Simulation summary

With PBEsol ΔSCF on r2SCAN+rVV10 geometries, we obtain for an O atom (in H3HfO3; bonded to H and Hf; accepting an H bond from O; one of 3 alike) of the adsorbed product of the step O-HfCl(OH)2* + H2O → O-Hf(OH)3* + HCl (earlier: HfCl4 binds at O-H and loses Cl as HCl, then H2O replaces the grafted group's Cl with OH, releasing HCl (twice)) on α-cristobalite SiO2(101) with 4.9 single silanols per nm² (coverage 0.61 per nm²) (remark: its lab check passed, but had no case like this; the product may have lower forms) a core-level O 1s binding energy (from the vacuum level of the adsorbate-free surface, calibrated to one measured line) of 537.76 eV and a core-level O 1s binding-energy shift (relative to the substrate's own line) of -0.18 eV.